DFT results

Task: estimate the LDA result for delta-WN (P-6m2).
Answer: near-Fermi-level density of states (DOS, window half-width ≈ 0.4 eV) 0.523 states/eV per atom

Task: estimate the r2SCAN result for VMo2WS8 (Cm) (remark: doubtful).
Answer: near-Fermi-level density of states (DOS, window half-width ≈ 0.4 eV) 0.231 states/eV per atom

Task: estimate the LDA result for Li substituting for Fe in a sheet of FeS (Li doping level: 25%).
Answer: near-Fermi-level density of states (DOS, window half-width ≈ 0.4 eV) 0.716 states/eV per atom, degree of spin polarisation around E_F 1.24 %, net spin magnetization integrated over the cell 1.564 μB and largest on-site spin moment 0.719 μB

Q: What does rSCAN give for Ti2CGe MAX phase (P63/mmc)?
A: The near-Fermi-level density of states (DOS, window half-width ≈ 0.4 eV) is 0.402 states/eV per atom.

Task: estimate the r2SCAN result for a neutral missing Zn atom in Zn3Li (P63/mmc) (supercell size: 24 atoms) (remark: doubtful).
Answer: near-Fermi-level density of states (DOS, window half-width ≈ 0.4 eV) 0.241 states/eV per atom

Task: estimate the PBE result for W substituting for Nb (site 2 of 2) in VNbTa2N4 (P3m1) (W doping level: 25%).
Answer: near-Fermi-level density of states (DOS, window half-width ≈ 0.4 eV) 0.310 states/eV per atom

Q: What does PW91 give for Ba substituting for La in Fe2LaCeSi2 (P4mm) (1 out of 4)?
A: The near-Fermi-level density of states (DOS, window half-width ≈ 0.4 eV) is 1.405 states/eV per atom.

Q: What does LAK give for TiZrHfN3 (P3m1)?
A: The near-Fermi-level density of states (DOS, window half-width ≈ 0.4 eV) is 0.327 states/eV per atom.